| crystal | method | remark | valence band offset E$_v$(InAs) − E$_v$(ZnSnSb$_2$) [eV] | conduction band offset E$_c$(InAs) − E$_c$(ZnSnSb$_2$) [eV] |
|---|---|---|---|---|
| chalcopyrite-type ZnSnSb$_2$ (110) covered by cubic InAs (110) | r2SCAN+rVV10 with dielectric-dependent hybrid r2SCAN band edges | not checked against measurements | -0.61 | -0.64 |